Calculated properties

## CaV0.875Sn0.125O3 [Pnma], random alloy
r2SCAN+U results
mean sizes of spin moments in atomic spheres (V): 0.76 μB

## Co2Mn0.5Nb0.5Ga [Fm-3m], random alloy
r2SCAN results
mean sizes of spin moments in atomic spheres (Co): 0.91 μB
mean sizes of spin moments in atomic spheres (Mn): 3.23 μB
mean sizes of spin moments in atomic spheres (Nb): 0.19 μB

## (Bi<sub>0.75</sub>Cr<sub>0.25</sub>)<sub>2</sub>Te<sub>3</sub> [R-3m], disordered solid solution
r2SCAN+rVV10 results
mean sizes of spin moments in atomic spheres (Cr): 3.27 μB
mean sizes of spin moments in atomic spheres (Te): 0.07 μB

## YTi<sub>0.25</sub>Al<sub>0.75</sub>O<sub>3</sub> [Pnma], disordered solid solution
r2SCAN+U results
mean sizes of spin moments in atomic spheres (Ti): 0.66 μB